formula & symmetry & case & method & remark & relative energy vs. FM start [meV per V atom] \\
\hline
MgV2O4 & Cmcm & no spin & BEEF-vdW & doubtful: it includes the strain energy of another functional's geometry & 216.2 \\
RbCaVI₂Cl₄ & C2, no. 5 & spins antiparallel between neighbouring (010) planes & WC & doubtful: it includes the strain energy of another functional's geometry & 9.83 \\
1T-VTe₂ & - & spins antiparallel between neighbouring (0001) planes & MS-PBEl & doubtful: it includes the strain energy of another functional's geometry & 1.10 \\
SrVF₆ & R3̄m, no. 166 & without spin polarization & r²SCAN & doubtful: it includes the strain energy of another functional's geometry & 653.4 \\
VHfS₄ & I4̄, no. 82 & spins antiparallel between neighbouring (001) planes & r²SCAN & doubtful: it includes the strain energy of another functional's geometry & 22.76 \\
stibivanite-2M (Sb₂VO₅) & - & without spin polarization & HSEsol & doubtful: it includes the strain energy of another functional's geometry & 836.8 \\